formula & space group & case & theory & remark & result \\
\hline
MoCo2Al & Fm-3m & - & GGA-PBEsol & - & K0 218 GPa \\
intermetallic Ag5Au2 & I4/mmm & - & HSE & - & formation enthalpy -0.02 eV per atom \\
PbFBr & - & two-dimensional crystal, cell parameters taken from PbFI & DFT-LDA & - & hole effective mass mh* harmonically averaged over directions 0.893 m_0 \\
cobalt aluminum germanide Co4Al3Ge & P4/mmm & under an applied pressure of 10 GPa & GGA-PBEsol & - & unit cell dimension a 2.793 Å; lattice parameter c 11.14 Å; theoretical density 7.439 g/cm3; mean NN distance 2.401 Å \\
NiIn2O4 & Fd-3m & spins alternating (001) planes & MVS & - & net magnetic moment μ 0.00 μ_B/atom \\
C2H8BrN & C2/m & cell parameters taken from C2H8IN & HSE06+D3 & - & computed direct band gap 5.892 eV \\
CdZn5GeO8 & Immm & - & r²SCAN & - & formation enthalpy -1.56 eV per atom \\
BiScNa2Se2S2 & P2/m & - & HSE & - & theoretical density 4.594 g/cm3; mean NN distance 2.756 Å; unit cell dimension a 6.959 Å; lattice parameter b 3.980 Å; lattice parameter c 7.221 Å; ∠(a, c) of the conventional cell 109.3 degrees \\
ordered TiP0.5Sb0.5 & P6_3/mmc & - & GGA-PBEsol & - & V/N 17.5 Å³/atom \\
ordered Sn0.5Ge0.5S0.5Se0.5 & P2_1/m & - & GW (G0W0 from PBEsol) & - & computed direct band gap 1.316 eV \\
intermetallic PtCo4Ni3 & Pmm2 & (010) in-plane biaxial strain of +1% & GGA-PBEsol & - & V/N 11.2 Å³/atom \\
barium yttrium selenide BaY2Se3 & P-3m1 & P3m1 ordering, 17% unlike pairs & GGA-PBEsol & doubtful & total energy with respect to the C2/m-ordered phase 20.16 meV per atom \\